compound; symmetry; case; functional; remark; result
FeMnSi8; Cmmm; -; GGA-PBEsol; doubtful; largest spin moment on one atom 0.283 μB
Fe2ErSi2; I4/mmm; +2% biaxial strain in the (001) plane; PBEsol+SOC; -; "largest spin moment on one atom 2.452 μB; largest orbital moment on one atom, in size 3.293 μB"